DFT results

Formula	Space group	System	Theory	Remark	Result
ZrOs	Pm-3m	Co substituting for Os, 6.25% Co	DFT-r2SCAN	-	electronic density of states near the Fermi level (within about 0.4 eV) 0.207 states/eV per atom; degree of spin polarisation around EF 16.30 %; net spin magnetization integrated over the cell 1.794 Bohr magnetons; maximum local spin moment 1.732 Bohr magnetons
orthorhombic MoNiCuAl	No. 47	-	DFT-PBEsol	-	electronic density of states near the Fermi level (within about 0.4 eV) 0.959 states/eV per atom
monoclinic HfTiS2Se2	No. 6	Se_S^0 center (next to 2 Hf and 1 Ti), 24-atom cell	r2SCAN+rVV10	doubtful: the average over energy may be far from the value at the Fermi level itself, and can even change the other way	electronic density of states near the Fermi level (within about 0.4 eV) 0.110 states/eV per atom
TaMo3Se8	-	sheet	r2SCAN+SOC	-	electronic density of states near the Fermi level (within about 0.4 eV) 0.306 states/eV per atom
tetragonal TaNbN	No. 129	N_i^0 center, 24-atom cell	DFT-PBE	-	electronic density of states near the Fermi level (within about 0.4 eV) 0.484 states/eV per atom
orthorhombic Zr3Mn2Ga6	No. 59	-	DFT-PBEsol	-	electronic density of states near the Fermi level (within about 0.4 eV) 0.533 states/eV per atom; degree of spin polarisation around EF 1.37 %; maximum local spin moment 2.032 Bohr magnetons
Ag3Cu3Sn2	Pmm2	In substituting for Sn (site 1 of 2), 25% In	DFT-PBEsol	-	electronic density of states near the Fermi level (within about 0.4 eV) 0.276 states/eV per atom
cubic TaNbCo4	No. 216	Ta_Co^0 center, 24-atom cell	DFT-PBE	-	electronic density of states near the Fermi level (within about 0.4 eV) 1.322 states/eV per atom
hexagonal Ti3Co3SiGe2	No. 174	-	DFT (LDA)	-	electronic density of states near the Fermi level (within about 0.4 eV) 0.794 states/eV per atom; maximum local spin moment 0.000 Bohr magnetons
orthorhombic WTi3Si4	No. 25	Mn_Ti center (site 1 of 3), 1 in 12	DFT (LDA)	-	electronic density of states near the Fermi level (within about 0.4 eV) 0.599 states/eV per atom
cubic PbGe	No. 216	-	DFT-PBE	-	electronic density of states near the Fermi level (within about 0.4 eV) 0.212 states/eV per atom
pyrite-type OsSe2	-	S_Se center, 1 in 16	DFT-PBEsol	doubtful	electronic density of states near the Fermi level (within about 0.4 eV) 0.083 states/eV per atom